r²SCAN predicts that a (101) slab of ZnTi<sub>5</sub>Sb<sub>2</sub> (space group #140) (11.4 Å film) has a work function of 3.8 eV. GGA-PBEsol gives the (110) surface of FeW3 (space group Fm-3m) (4.4 Å film) a work function of 4.8 eV.